Relaxed structures from a DFT study of Si on Mg's site in MgZnSe2 (P-4m2)

They can include metastable forms and reference structures, such as a clean host or a free molecule. Learned potentials proposed many of the starting structures, and made any amorphous part.

A periodic cell (Mg11Se24SiZn12), relaxed in r2SCAN+rVV10:
48
Lattice="-4.0806 -8.1612 -5.8158 4.0806 -8.1612 5.8158 -8.1612 4.0806 5.8158" pbc="T T T"
Zn -6.161 -6.073 -2.805
Zn -2.036 -6.089 -2.848
Se -1.997 -12.25 -1.514
Se -6.103 -8.162 -1.497
Se -2.011 -8.164 -1.516
Se -2.003 -4.066 -1.457
Se -6.129 -4.035 -1.442
Mg -4.04 -12.266 0.006
Mg -4.047 -8.171 0.007
Mg -8.193 -4.094 0.021
Mg -4.064 -4.102 0.036
Si -12.078 -3.996 0.049
Se -4.011 -10.215 1.513
Se -8.155 -6.146 1.531
Se -8.187 -2.056 1.544
Se 0.043 -10.171 1.557
Se -4.055 -6.147 1.551
Se 0.051 -6.126 1.562
Se -4.075 -2.062 1.551
Se -0.015 -2.055 1.555
Se -0.041 -14.106 1.702
Zn -6.067 -10.237 2.857
Zn -2 -10.209 2.929
Zn -6.11 -6.166 2.917
Zn -10.187 -6.128 2.921
Zn -2.006 -6.134 2.921
Zn -6.131 -2.084 2.906
Zn -2.057 -2.048 2.949
Se -6.008 -12.337 4.126
Se -6.105 -8.22 4.285
Se -1.984 -8.171 4.306
Se 2.161 -8.199 4.313
Se -6.107 -4.12 4.291
Se -2.01 -4.101 4.308
Se -6.1 -0.04 4.28
Mg -4.052 -8.207 5.795
Mg 0.081 -8.219 5.805
Mg -8.128 -8.125 5.846
Mg -8.133 -4.07 5.833
Mg -4.062 -4.118 5.81
Mg -8.111 -0.01 5.843
Mg -4.07 -0.026 5.821
Se -4.058 -6.17 7.316
Se 0.076 -6.174 7.301
Se -4.05 -2.074 7.331
Zn -1.978 -6.229 8.624
Zn -6.068 -6.16 8.733
Zn -6.058 -2.051 8.748

A periodic cell (Mg11Se24SiZn12, charge +2), relaxed in HSE06:
48
Lattice="-4.0806 -8.1612 -5.8158 4.0806 -8.1612 5.8158 -8.1612 4.0806 5.8158" pbc="T T T"
Zn -6.211 -6.179 -2.886
Se -6.142 -4.124 -1.555
Se -2.062 -12.173 -1.517
Se -6.091 -8.178 -1.516
Se -2.033 -8.165 -1.481
Se -2.072 -4.149 -1.55
Mg -4.105 -12.19 0.018
Mg -8.138 -8.177 0.006
Si -12.233 -4.08 0
Mg -8.136 -4.1 0.042
Mg -4.113 -4.132 -0.009
Mg -4.077 -8.187 0.058
Se -0.008 -14.472 1.383
Se 0.011 -1.855 1.368
Se -8.114 -6.14 1.521
Se -4.051 -6.134 1.54
Se -4.092 -2.064 1.483
Se -8.128 -2.036 1.496
Se -4.096 -10.214 1.61
Se 0.031 -10.218 1.575
Se 0.061 -6.098 1.563
Zn -2.023 -10.196 2.947
Zn -6.15 -10.089 2.933
Zn -10.093 -6.054 2.918
Zn -6.074 -6.104 2.929
Zn -2.011 -6.113 2.907
Zn -10.101 -2.117 2.906
Zn -6.106 -2.066 2.911
Zn -2.126 -1.999 2.899
Se -1.997 -4.037 4.24
Se -6.085 -8.126 4.346
Se -1.949 -8.145 4.301
Se -6.11 -4.076 4.307
Se -6.105 -0.029 4.312
Se -6.298 -12.241 4.449
Se 2.231 -8.158 4.445
Mg -8.155 -8.128 5.784
Mg -4.002 -8.144 5.809
Mg -4.04 -4.061 5.772
Mg -8.171 -0.035 5.763
Mg 0.014 -8.132 5.901
Mg -8.122 -4.081 5.855
Se -4.066 -6.091 7.328
Se -0.056 -6.068 7.372
Se -4.051 -2.054 7.351
Zn -6.063 -6.217 8.708
Zn -2.101 -6.205 8.741
Zn -6.05 -1.934 8.723

A periodic cell (Mg11Se24SiZn12, charge +1, net moment 1 μB), relaxed in HSE06:
48
Lattice="-4.0806 -8.1612 -5.8158 4.0806 -8.1612 5.8158 -8.1612 4.0806 5.8158" pbc="T T T"
Zn -6.156 -6.121 -2.876
Se -2.038 -12.205 -1.515
Se -6.095 -8.158 -1.514
Se -2.032 -8.155 -1.497
Se -6.137 -4.079 -1.515
Se -2.053 -4.094 -1.506
Mg -4.082 -12.217 0.006
Mg -8.14 -8.169 0
Mg -4.07 -8.173 0.033
Si -12.213 -4.057 0.012
Mg -8.158 -4.084 0.035
Mg -4.101 -4.099 0.014
Se -0.007 -14.311 1.499
Se -8.135 -6.133 1.52
Se -4.06 -6.127 1.535
Se 0.041 -6.106 1.549
Se -8.154 -2.032 1.52
Se -4.084 -2.043 1.509
Se 0.008 -1.961 1.462
Se -4.069 -10.209 1.561
Se 0.024 -10.187 1.56
Zn -6.121 -10.154 2.914
Zn -2.024 -10.185 2.938
Zn -10.145 -6.083 2.914
Zn -6.094 -6.121 2.922
Zn -2.018 -6.107 2.911
Zn -10.164 -2.051 2.928
Zn -6.115 -2.058 2.912
Zn -2.072 -2.01 2.904
Se -6.183 -12.25 4.333
Se -6.099 -8.153 4.324
Se -1.986 -8.141 4.307
Se -6.111 -4.084 4.303
Se -2.009 -4.052 4.271
Se -6.105 -0.016 4.306
Se 2.147 -8.157 4.354
Mg -4.037 -8.158 5.814
Mg -8.151 -8.115 5.809
Mg -8.136 -4.068 5.836
Mg -4.053 -4.075 5.79
Mg -8.151 -0.015 5.798
Mg 0.023 -8.148 5.855
Se -4.065 -6.109 7.328
Se -0.006 -6.096 7.347
Se -4.055 -2.05 7.335
Zn -6.078 -6.163 8.722
Zn -2.05 -6.177 8.716
Zn -6.067 -1.987 8.726

A periodic cell (Mg11Se24SiZn12), relaxed in HSE06:
48
Lattice="-4.0806 -8.1612 -5.8158 4.0806 -8.1612 5.8158 -8.1612 4.0806 5.8158" pbc="T T T"
Zn -6.219 -6.152 -2.916
Se -2.054 -12.278 -1.531
Se -6.132 -8.164 -1.518
Se -2.037 -8.149 -1.503
Se -6.155 -4.101 -1.544
Se -2.063 -4.032 -1.541
Mg -4.084 -8.177 0.011
Mg 0.006 -8.156 0.025
Mg -8.211 -4.099 0.003
Mg -4.103 -4.085 -0.025
Si -10.967 -4.064 0.874
Se -0.024 -14.373 1.493
Se -4.13 -10.218 1.536
Se -0.018 -10.241 1.5
Se -8.14 -6.152 1.528
Se -4.086 -6.12 1.505
Se 0.008 -6.066 1.488
Se -8.14 -2.034 1.511
Se -4.107 -2.015 1.467
Se -0.009 -1.922 1.478
Zn -6.194 -10.186 2.898
Zn -2.057 -10.204 2.885
Zn -10.171 -6.144 2.944
Zn -6.106 -6.128 2.915
Zn -2.028 -6.12 2.867
Zn -10.168 -1.999 2.94
Zn -6.11 -2.038 2.898
Zn -2.118 -2.002 2.882
Zn 1.998 -10.068 2.954
Zn 2.009 -6.242 2.963
Se -2.033 -4.057 4.244
Se -6.268 -12.261 4.306
Se -6.109 -8.174 4.3
Se -2.03 -8.156 4.263
Se -6.128 -4.079 4.29
Se -6.121 0.005 4.291
Se 2.215 -8.158 4.402
Mg 0.083 -8.143 5.713
Mg -8.163 -8.195 5.778
Mg -4.051 -8.16 5.803
Mg -4.068 -4.083 5.79
Mg -0.012 -4.072 5.801
Mg -4.093 -0.02 5.826
Mg -8.176 0.054 5.769
Se -4.139 -6.12 7.306
Se -0.065 -6.125 7.309
Se -4.125 -2.058 7.324
Zn -2.123 -6.156 8.686

A periodic cell (Mg11Se24SiZn12, charge -1, net moment 1 μB), relaxed in HSE06:
48
Lattice="-4.0806 -8.1612 -5.8158 4.0806 -8.1612 5.8158 -8.1612 4.0806 5.8158" pbc="T T T"
Zn -2.031 -6.065 -2.862
Zn -6.233 -6.039 -2.822
Se -2.004 -12.273 -1.519
Se -6.143 -8.143 -1.509
Se -2.005 -8.138 -1.502
Se -2.058 -4.025 -1.467
Se -6.28 -4.036 -1.392
Mg 0.008 -8.162 0.046
Mg -4.066 -8.132 -0.032
Mg -4.143 -4.075 -0.005
Mg -0.005 -4.019 0.013
Mg -8.488 -4.073 0.099
Si -11.334 -4.005 0.549
Se -4.041 -10.18 1.454
Se 0.002 -10.226 1.533
Se -8.142 -6.155 1.544
Se -4.074 -6.118 1.526
Se 0.034 -6.086 1.517
Se -4.097 -2.024 1.511
Se -8.162 -2.001 1.553
Se -0.004 -2.02 1.599
Se -0.062 -14.185 1.7
Zn -6.127 -10.215 2.775
Zn -2.046 -10.241 2.923
Zn -6.111 -6.154 2.924
Zn -10.173 -6.117 2.937
Zn -2.009 -6.128 2.889
Zn -6.123 -2.031 2.915
Zn -2.09 -2.026 2.92
Zn 2.035 -10.111 2.969
Zn 2.056 -6.228 2.981
Se -6.078 -12.306 3.985
Se -6.122 -8.229 4.269
Se -1.997 -8.17 4.279
Se -6.135 -4.093 4.294
Se -2.039 -4.088 4.293
Se -6.146 0.027 4.275
Se 2.272 -8.177 4.377
Mg 0.152 -8.202 5.697
Mg -8.146 -8.202 5.834
Mg -4.06 -8.201 5.761
Mg -4.087 -4.101 5.806
Mg 0.028 -4.094 5.795
Mg -4.114 0.01 5.801
Se 0.032 -6.183 7.244
Se -4.15 -6.172 7.262
Se -4.126 -2.038 7.279
Zn -2.057 -6.197 8.54

A periodic cell (Mg11Se24SiZn12, charge -2), relaxed in HSE06:
48
Lattice="-4.0806 -8.1612 -5.8158 4.0806 -8.1612 5.8158 -8.1612 4.0806 5.8158" pbc="T T T"
Se -4.139 -5.707 -3.667
Zn -2.014 -10.289 -2.789
Zn -6.334 -5.998 -2.784
Se -2.009 -12.361 -1.49
Se -6.169 -8.123 -1.484
Se -1.984 -4.076 -1.491
Se -1.963 -8.252 -1.42
Se -6.301 -3.967 -1.36
Mg -4.058 -4.057 -0.107
Mg -4.078 -8.12 -0.035
Mg -0.036 -3.801 -0.005
Mg -0.032 -12.38 0.129
Mg -8.176 -8.149 0.055
Mg -8.441 -4.012 0.108
Si -11.658 -3.546 0.43
Se -4.095 -10.183 1.474
Se -0.034 -10.189 1.484
Se -4.097 -6.09 1.51
Se 0.028 -5.959 1.461
Se -4.032 -2.034 1.505
Se 0.11 -1.743 1.547
Se -8.158 -6.124 1.582
Se -7.988 -1.961 1.574
Zn -10.133 -3.009 2.233
Zn -2.007 -6.079 2.842
Zn -1.986 -1.939 2.842
Zn -6.135 -10.317 2.889
Zn -2.057 -10.218 2.898
Zn 2.008 -6.259 2.932
Zn 1.959 -10.238 2.995
Zn -6.113 -6.191 2.952
Zn -6.005 -2.03 2.96
Se -6.079 -12.413 4.088
Se -2.041 -8.12 4.236
Se -2.001 -4.022 4.24
Se -6.164 -8.275 4.33
Se 2.144 -8.22 4.279
Se -6.073 -4.111 4.311
Se -6.108 0.016 4.336
Mg 0.093 -8.223 5.674
Mg -4.066 -8.191 5.779
Mg -4.02 -4.104 5.811
Mg 0.015 -4.096 5.807
Mg -8.089 -4.011 5.878
Se -0.01 -6.203 7.229
Se -4.153 -6.162 7.274
Se -4.102 -2.063 7.319
Zn -2.07 -6.249 8.561

A periodic cell (Mg11Se24SiZn12, charge +2), relaxed in DD-RSH-CAM with forces of up to 0.11 eV/Å left:
48
Lattice="-4.0806 -8.1612 -5.8158 4.0806 -8.1612 5.8158 -8.1612 4.0806 5.8158" pbc="T T T"
Zn -6.207 -6.179 -2.885
Se -2.062 -12.178 -1.501
Se -6.09 -8.178 -1.501
Se -2.032 -8.166 -1.465
Se -6.143 -4.123 -1.54
Se -2.072 -4.145 -1.534
Mg -4.105 -12.19 0.018
Mg -8.137 -8.178 0.005
Si -12.232 -4.079 0
Mg -8.136 -4.1 0.042
Mg -4.114 -4.132 -0.009
Mg -4.076 -8.188 0.057
Se -0.008 -14.476 1.366
Se 0.011 -1.851 1.352
Se -8.119 -6.14 1.506
Se -4.052 -6.135 1.524
Se 0.059 -6.097 1.547
Se -4.088 -2.064 1.468
Se -8.131 -2.036 1.481
Se -4.095 -10.214 1.594
Se 0.029 -10.219 1.559
Zn -2.024 -10.196 2.947
Zn -6.15 -10.093 2.932
Zn -10.098 -6.056 2.92
Zn -6.076 -6.104 2.929
Zn -2.013 -6.112 2.908
Zn -10.105 -2.116 2.908
Zn -6.106 -2.065 2.909
Zn -2.122 -2 2.9
Se -1.948 -8.144 4.316
Se -6.11 -4.075 4.322
Se -1.997 -4.038 4.256
Se -6.105 -0.026 4.326
Se -6.085 -8.129 4.361
Se -6.302 -12.241 4.464
Se 2.236 -8.157 4.462
Mg -8.155 -8.128 5.783
Mg -4.002 -8.143 5.809
Mg -4.04 -4.062 5.773
Mg -8.171 -0.034 5.762
Mg 0.014 -8.133 5.901
Mg -8.122 -4.081 5.856
Se -4.066 -6.091 7.313
Se -4.052 -2.054 7.335
Se -0.05 -6.068 7.356
Zn -6.063 -6.212 8.708
Zn -2.098 -6.201 8.739
Zn -6.051 -1.938 8.724

A periodic cell (Mg11Se24SiZn12, charge +1, net moment 1 μB), relaxed in DD-RSH-CAM:
48
Lattice="-4.0806 -8.1612 -5.8158 4.0806 -8.1612 5.8158 -8.1612 4.0806 5.8158" pbc="T T T"
Zn -6.156 -6.121 -2.876
Se -2.038 -12.205 -1.503
Se -6.095 -8.158 -1.501
Se -2.032 -8.155 -1.485
Se -6.137 -4.079 -1.502
Se -2.053 -4.095 -1.494
Mg -4.081 -12.217 0.006
Mg -8.141 -8.169 0.001
Mg -4.069 -8.173 0.033
Si -12.213 -4.057 0.012
Mg -8.159 -4.084 0.036
Mg -4.1 -4.099 0.015
Se 0.008 -1.961 1.45
Se -0.007 -14.311 1.486
Se -4.07 -10.209 1.548
Se 0.024 -10.187 1.547
Se -8.135 -6.133 1.507
Se -4.06 -6.127 1.523
Se 0.041 -6.106 1.536
Se -8.154 -2.032 1.508
Se -4.084 -2.043 1.496
Zn -6.122 -10.154 2.914
Zn -2.024 -10.185 2.937
Zn -10.145 -6.083 2.914
Zn -6.094 -6.121 2.922
Zn -2.018 -6.107 2.911
Zn -10.165 -2.051 2.928
Zn -6.115 -2.058 2.912
Zn -2.072 -2.01 2.904
Se -6.184 -12.249 4.346
Se -6.1 -8.153 4.336
Se -1.986 -8.141 4.32
Se -6.111 -4.084 4.316
Se -2.009 -4.052 4.284
Se -6.106 -0.016 4.319
Se 2.147 -8.157 4.366
Mg -4.038 -8.158 5.814
Mg -8.151 -8.115 5.809
Mg -8.136 -4.068 5.836
Mg -4.053 -4.075 5.79
Mg -8.151 -0.015 5.798
Mg 0.024 -8.148 5.855
Se -4.065 -6.109 7.315
Se -0.006 -6.096 7.334
Se -4.055 -2.05 7.322
Zn -6.078 -6.163 8.722
Zn -2.051 -6.177 8.716
Zn -6.067 -1.987 8.726

A periodic cell (Mg11Se24SiZn12), relaxed in DD-RSH-CAM:
48
Lattice="-4.0806 -8.1612 -5.8158 4.0806 -8.1612 5.8158 -8.1612 4.0806 5.8158" pbc="T T T"
Zn -6.215 -6.154 -2.919
Se -2.053 -12.278 -1.514
Se -6.13 -8.164 -1.503
Se -2.04 -8.149 -1.488
Se -6.156 -4.103 -1.53
Se -2.063 -4.033 -1.525
Mg -4.085 -8.177 0.012
Mg 0.004 -8.156 0.024
Mg -8.21 -4.098 0.006
Mg -4.104 -4.085 -0.025
Si -10.972 -4.065 0.873
Se -0.021 -14.378 1.471
Se -4.131 -10.218 1.522
Se -0.017 -10.241 1.486
Se -8.142 -6.154 1.512
Se -4.086 -6.12 1.49
Se 0.009 -6.066 1.473
Se -8.141 -2.03 1.494
Se -4.106 -2.016 1.453
Se -0.006 -1.919 1.457
Zn -6.195 -10.186 2.901
Zn -2.057 -10.205 2.887
Zn -10.171 -6.143 2.944
Zn -6.107 -6.127 2.914
Zn -2.028 -6.119 2.868
Zn -10.169 -2 2.939
Zn -6.111 -2.038 2.897
Zn -2.114 -1.999 2.88
Zn 2 -10.07 2.955
Zn 2.011 -6.24 2.964
Se -6.27 -12.26 4.327
Se -6.109 -8.173 4.315
Se -2.029 -8.156 4.278
Se -6.129 -4.079 4.304
Se -2.032 -4.055 4.257
Se -6.121 0.005 4.306
Se 2.21 -8.158 4.418
Mg 0.082 -8.143 5.717
Mg -8.163 -8.196 5.779
Mg -4.05 -8.158 5.802
Mg -4.068 -4.083 5.788
Mg -0.013 -4.073 5.801
Mg -4.091 -0.021 5.825
Mg -8.175 0.054 5.77
Se -4.138 -6.119 7.291
Se -0.065 -6.124 7.297
Se -4.124 -2.059 7.309
Zn -2.124 -6.157 8.689

A periodic cell (Mg11Se24SiZn12, charge -1, net moment 1 μB), relaxed in DD-RSH-CAM:
48
Lattice="-4.0806 -8.1612 -5.8158 4.0806 -8.1612 5.8158 -8.1612 4.0806 5.8158" pbc="T T T"
Zn -2.03 -6.067 -2.865
Zn -6.236 -6.039 -2.822
Se -2.005 -12.269 -1.506
Se -6.142 -8.143 -1.495
Se -2.005 -8.137 -1.486
Se -2.06 -4.029 -1.453
Se -6.279 -4.036 -1.375
Mg 0.014 -12.28 0.019
Mg 0.008 -8.161 0.046
Mg -4.066 -8.132 -0.031
Mg -4.144 -4.075 -0.004
Mg -0.007 -4.021 0.013
Mg -8.482 -4.073 0.102
Si -11.331 -4.007 0.553
Se -4.042 -10.181 1.44
Se 0.004 -10.224 1.52
Se -8.142 -6.157 1.528
Se -4.073 -6.117 1.511
Se 0.036 -6.086 1.504
Se -8.16 -1.997 1.536
Se -4.097 -2.025 1.496
Se -0.005 -2.023 1.582
Se -0.065 -14.183 1.685
Zn -6.128 -10.212 2.777
Zn -2.046 -10.243 2.924
Zn -6.111 -6.154 2.923
Zn -10.174 -6.115 2.935
Zn -2.009 -6.128 2.889
Zn -6.123 -2.032 2.914
Zn -2.089 -2.025 2.919
Zn 2.037 -10.114 2.97
Zn 2.058 -6.226 2.982
Se -6.071 -12.307 3.998
Se -6.124 -8.228 4.285
Se -1.996 -8.171 4.292
Se -6.136 -4.093 4.307
Se -2.039 -4.087 4.307
Se -6.147 0.025 4.291
Se 2.265 -8.178 4.392
Mg 0.149 -8.202 5.699
Mg -4.06 -8.2 5.759
Mg -4.087 -4.101 5.805
Mg 0.028 -4.093 5.794
Mg -4.113 0.009 5.8
Se -4.151 -6.171 7.245
Se 0.029 -6.182 7.229
Se -4.127 -2.038 7.264
Zn -2.059 -6.201 8.542

A periodic cell (Mg11Se24SiZn12, charge -2), relaxed in DD-RSH-CAM with forces of up to 0.12 eV/Å left:
48
Lattice="-4.0806 -8.1612 -5.8158 4.0806 -8.1612 5.8158 -8.1612 4.0806 5.8158" pbc="T T T"
Se -4.142 -5.705 -3.676
Zn -2.017 -10.284 -2.79
Zn -6.339 -5.996 -2.776
Se -2.009 -12.358 -1.475
Se -6.169 -8.125 -1.47
Se -1.984 -4.097 -1.483
Se -1.966 -8.251 -1.395
Se -6.298 -3.965 -1.342
Mg -4.056 -4.061 -0.108
Mg -4.081 -8.119 -0.032
Mg -0.039 -3.802 -0.006
Mg -0.032 -12.377 0.131
Mg -8.176 -8.146 0.055
Mg -8.438 -4.01 0.107
Si -11.647 -3.547 0.418
Se 0.03 -5.957 1.449
Se -4.095 -10.183 1.461
Se -0.033 -10.187 1.469
Se -4.097 -6.09 1.498
Se -4.035 -2.037 1.49
Se 0.111 -1.737 1.528
Se -8.16 -6.121 1.569
Se -7.986 -1.955 1.558
Zn -10.13 -2.986 2.261
Zn -2.007 -6.078 2.842
Zn -1.985 -1.939 2.839
Zn -6.136 -10.315 2.889
Zn -2.056 -10.221 2.899
Zn 2.01 -6.258 2.933
Zn 1.961 -10.252 2.991
Zn -6.114 -6.192 2.952
Zn -6.006 -2.03 2.963
Se -6.063 -12.419 4.09
Se -2.043 -8.121 4.247
Se -6.165 -8.276 4.346
Se 2.129 -8.227 4.285
Se -6.074 -4.112 4.324
Se -2.002 -4.021 4.254
Se -6.109 0.013 4.354
Mg 0.088 -8.225 5.676
Mg -4.067 -8.189 5.777
Mg -4.021 -4.102 5.809
Mg 0.015 -4.096 5.807
Mg -8.087 -4.008 5.879
Se -0.01 -6.202 7.213
Se -4.154 -6.161 7.257
Se -4.101 -2.061 7.303
Zn -2.07 -6.258 8.559
